DFT results

TlSbTeO6 in P312, -1% biaxial strain in the (0001) plane
functional: r²SCAN
strain normal to the (0001) plane: 0.983 %

SrPtTeO$_6$ in P312, -4.5% biaxial strain in the (0001) plane
functional: r²SCAN
strain normal to the (0001) plane: 5.002 %

Ni5AuSn6 in R-3, -1.5% biaxial strain in the (0001) plane
functional: r²SCAN
strain normal to the (0001) plane: 1.452 %

Ta$_2$GaC MAX phase in P6$_3$/mmc, +1.2% biaxial strain in the (0001) plane
functional: r²SCAN
strain normal to the (0001) plane: -1.173 %

RbCrF$_6$ in R$\bar{3}$, -3.6% biaxial strain in the (0001) plane
functional: r²SCAN
strain normal to the (0001) plane: 1.716 %

Ca2Al2Se5 in P-3m1, +0.5% biaxial strain in the (0001) plane
functional: HSE06+D3
strain normal to the (0001) plane: -0.389 %

Hf$_2$N$_2$Se in P6$_3$/mmc, +1.5% biaxial strain in the (0001) plane
functional: HSE06
strain normal to the (0001) plane: -1.026 %

CaScLi$_2$Ga$_2$ in P$\bar{3}$m1, +3% biaxial strain in the (0001) plane
functional: r²SCAN
strain normal to the (0001) plane: -1.350 %

In$_3$Ga$_2$As$_5$ in R3m, +1.5% biaxial strain in the (0001) plane
functional: r²SCAN
strain normal to the (0001) plane: -0.775 %

SrMg$_2$N$_2$ in P$\bar{3}$m1, +1% biaxial strain in the (0001) plane
functional: r²SCAN
strain normal to the (0001) plane: -0.524 %

Ga$_2$PSb in R3m, -2.4% biaxial strain in the (0001) plane
functional: r²SCAN
strain normal to the (0001) plane: 1.096 %

PbHfO$_3$ in R3m, -2.25% biaxial strain in the (0001) plane
functional: HSE06
strain normal to the (0001) plane: 1.901 %

BaLaZn$_2$Si$_2$ in P$\bar{3}$m1, +2% biaxial strain in the (0001) plane
functional: r²SCAN
strain normal to the (0001) plane: -1.250 %

WMoS$_4$ in P$\bar{6}$m2, +4.5% biaxial strain in the (0001) plane
functional: r²SCAN+D3(BJ)
strain normal to the (0001) plane: -1.554 %

hexagonal Pd$_2$Ge in P$\bar{6}$2m, -1% biaxial strain in the (0001) plane
functional: r²SCAN
strain normal to the (0001) plane: 1.654 %

PtSe in R3m, +2% biaxial strain in the (0001) plane
functional: r²SCAN
strain normal to the (0001) plane: -2.003 %

Cd$_2$Hg$_3$Te$_5$ in R3m, -3% biaxial strain in the (0001) plane
functional: r²SCAN
strain normal to the (0001) plane: 2.487 %

MgZnSe2 in R3m, +1.5% biaxial strain in the (0001) plane
functional: r²SCAN
strain normal to the (0001) plane: -0.998 %

Cd$_2$HfSnO$_6$ in R3, +1.5% biaxial strain in the (0001) plane
functional: r²SCAN
strain normal to the (0001) plane: -1.635 %

Ga$_4$AlP$_2$As$_3$ in R3m, -3% biaxial strain in the (0001) plane
functional: HSE06
strain normal to the (0001) plane: 1.415 %

Al$_5$PBi$_2$Sb$_2$ in R3m, +0.8% biaxial strain in the (0001) plane
functional: r²SCAN
strain normal to the (0001) plane: -0.392 %

2H-YCuO2 in P63/mmc, +1% biaxial strain in the (0001) plane
functional: r²SCAN
strain normal to the (0001) plane: -0.646 %

Mo$_2$SSe$_2$Te in R3m, +1.2% biaxial strain in the (0001) plane
functional: r²SCAN+D3(BJ)
strain normal to the (0001) plane: -0.710 %

Zn2SeTe in R3m, +1% biaxial strain in the (0001) plane
functional: r²SCAN
strain normal to the (0001) plane: -0.565 %

RbK2LaBr6 in R3, +0.5% biaxial strain in the (0001) plane
functional: r²SCAN
strain normal to the (0001) plane: -0.700 %

InSbGeTe$_4$ in R3m, -2% biaxial strain in the (0001) plane
functional: r²SCAN+rVV10
strain normal to the (0001) plane: 2.058 %

Zn2Ga3AlO8 in R-3m, +3% biaxial strain in the (0001) plane
functional: r²SCAN
strain normal to the (0001) plane: -1.851 %

Cd2Zn2S3Te in R3m, -2% biaxial strain in the (0001) plane
functional: r²SCAN
strain normal to the (0001) plane: 1.374 %

TiPtS$_3$Se in P3m1, +1.6% biaxial strain in the (0001) plane
functional: r²SCAN+D3(BJ)
strain normal to the (0001) plane: -1.700 %

In$_3$Ga$_5$P$_2$As$_6$ in R3m, +0.8% biaxial strain in the (0001) plane
functional: r²SCAN
strain normal to the (0001) plane: -0.381 %

MgZnO2 in P3m1, +1% biaxial strain in the (0001) plane
functional: r²SCAN
strain normal to the (0001) plane: -1.205 %

laitakarite (Bi$_4$Se$_3$), +3% biaxial strain in the (0001) plane
functional: r²SCAN+D3(BJ)
strain normal to the (0001) plane: -3.958 %